First-principles data

According to r2SCAN, an In atom (bonded to 5 O and 1 H; to 5 O without the defect; 2.02 Å from the defect) at interstitial H (charge -1; as H on metal; nearest metals In at 1.9 Å, In at 2.0 Å, Zn at 2.2 Å, Ga at 3.2 Å and Zn at 3.3 Å) in low-density amorphous structure of InGaZnO$_{4}$ at 5.53 grams per cubic centimetre (remark: not checked against measurements; a learned potential made the glass; usually not the lowest form at this charge; without the cell's charged background, about 0.2 eV higher per unit of positive charge; with the core hole its sign may differ) has an In 1s XPS binding energy shift (initial-state approximation) referenced to the mean of all In sites in the defect-free film of 0.77 eV and an In 1s BE shift (initial state only, same atom, defective minus pristine) of -0.12 eV.